DFT results

amorphous HfO₂ surface bearing 6.7 OH groups per nm², reaction HfCl4 → HfCl3* + Cl* at a full inhibitor layer of butyl(dimethylamino)dimethylsilane (bound by SiMe2(nBu)(NMe2) + H* → SiC6H15* + C2H7N; 2.5 per nm²), lateral cell area: 1.19 nm² by HSE06-D3(BJ)//r2SCAN+rVV10 (remark: not checked against measurements; in the adsorbed product the ligand only bridges to the surface; one patch of a glass that a learned potential made; other bonds change too) -> reaction energy (from the separated reactants to the adsorbed products) -1.78 eV